Computed values

HNMe2 adsorbed on bare monoclinic HfO2(001), intact molecule, surface coverage 0.95 nm^-2
functional: r2SCAN+rVV10
remark: the surface is metastable, as it has a lower form
shortest adsorbate–surface N–Hf distance: 2.33 Å
largest Δr(C–N) upon adsorption: 0.029 Å